HSE06 predicts that the C-Mg pair (C<sub>O</sub>–Mg<sub>Al</sub>) in alpha-aluminium oxide (R-3c) (Q = -1, S = 1, ~C1) (remark: such values missed their lab check; not corrected for spin contamination; values under 150 MHz may be the supercell's) has a spin-spin contribution to the zero-field splitting D of 21901 MHz and a spin-spin ZFS parameter abs(E<sub>SS</sub>) of 133 MHz.